First-principles data

Task: estimate the DFT-r2SCAN result for Cu/a-ZrO2 (remark: a learned potential made the glass).
Answer: vacuum WF of the gate electrode with the dielectric removed 4.33 eV and unrelaxed W_sep 1.18 J/m²

Q: What does DFT-r2SCAN give for BeSb/a-Al2O3 (remark: a learned potential made the glass)?
A: The vacuum WF of the gate electrode with the dielectric removed is 4.14 eV and the unrelaxed W_sep is 1.41 J/m².

Q: What does DFT-r2SCAN give for Ba3Mo/a-Al2O3 (remark: a learned potential made the glass)?
A: The vacuum WF of the gate electrode with the dielectric removed is 2.33 eV.

Q: What does DFT-r2SCAN give for CrRu/a-HfSiO4 (remark: a learned potential made the glass)?
A: The vacuum WF of the gate electrode with the dielectric removed is 4.20 eV and the unrelaxed W_sep is 1.42 J/m².

Q: What does DFT-r2SCAN give for Pt3Ni/a-HfO2 (remark: a learned potential made the glass)?
A: The vacuum WF of the gate electrode with the dielectric removed is 5.16 eV and the unrelaxed W_sep is 1.85 J/m².

Task: estimate the DFT-r2SCAN result for AlSn on amorphous HfO2 (remark: a learned potential made the glass).
Answer: vacuum WF of the gate electrode with the dielectric removed 4.16 eV and unrelaxed W_sep 1.38 J/m²

Task: estimate the DFT-r2SCAN result for CuTi/a-HfO2 (remark: a learned potential made the glass).
Answer: vacuum WF of the gate electrode with the dielectric removed 3.56 eV and unrelaxed W_sep 3.40 J/m²

Task: estimate the DFT-r2SCAN result for AuBe on amorphous ZrO2 (remark: a learned potential made the glass).
Answer: vacuum WF of the gate electrode with the dielectric removed 4.13 eV and unrelaxed W_sep 2.71 J/m²